First-principles data

* half-Heusler VCoSb, (111) slab: r²SCAN surface energy 1.45 J/m²
* Co2Al9 [P21/c], (102) surface, no spin: r²SCAN surface energy 1.54 J/m²